DFT results

## h-BN (P63/mmc), Mg on B's site next to Mg on B's site, at the measured lattice, charge -1, spin 1/2, about C1 symmetry, nucleus: N with 1 B at 1.38 Å and 2 Mg at 1.92 to 2.00 Å, with the most spin
HSE results
remark: this charge is never the stable one
isotropic ¹⁴N hyperfine coupling a: 30.7 MHz
axial ¹⁴N hyperfine coupling b (A∥ = a + 2b): 38.8 MHz
quadrupole coupling eQVzz/h of ¹⁴N: 4.39 MHz
field-gradient asymmetry η: 0.35
net spin on the atom (in its Voronoi cell): 0.792 electrons
net s spin on the atom (in its PAW sphere): 0.021 electrons

## GaN, defect pair of substitutional iron on the gallium site and substitutional arsenic on the nitrogen site, charge +2, spin 5/2, about Cs symmetry, nucleus: N with 1 Fe at 1.91 Å and 3 Ga at 1.95 to 1.99 Å, 1.91 Å from the atom with the most spin, mean of 2 alike
PBEsol on HSE06 geometries results
remark: a state with opposed spins is lower; not HSE06's ground state; not a gapped ground state in this method
isotropic ¹⁴N hyperfine coupling a: 2.80 MHz
axial ¹⁴N hyperfine coupling b (A∥ = a + 2b): 0.59 MHz
quadrupole coupling eQVzz/h of ¹⁴N: 0.59 MHz
net spin on the atom (in its Voronoi cell): 0.207 electrons

## wurtzite AlN (P63mc), Li on Al's site next to S on N's site, charge +2, spin 3/2, about C3v symmetry, nucleus: N with 4 Al at 1.87 to 1.90 Å, 2.91 Å from the atom with the most spin, mean of 6 alike
DD-PBE0 on HSE06 geometries results
remark: the ground state is unsure
isotropic ¹⁴N hyperfine coupling a: 0.75 MHz
axial ¹⁴N hyperfine coupling b (A∥ = a + 2b): 0.73 MHz
quadrupole coupling eQVzz/h of ¹⁴N: 0.10 MHz
net spin on the atom (in its Voronoi cell): 0.036 electrons